Formula & System & Method & Remark & E$_{seg}$ relative to the most stable bulk W site (negative = bound) [eV] \\
\hline
O diffusion along the Σ13 (510)[001] STGB in bcc W & - & GGA-PBEsol & the same calculation in r2SCAN missed its lab check & -3.21 \\
Cl diffusion along the coincidence interface of W(001) with TiN(001) & matched at 8:9 surface cells, rotated by 45°, TiN strained by -0.2% and -0.2% & GGA-PBEsol & the same calculation in r2SCAN missed its lab check; an idealized interface & -3.71 \\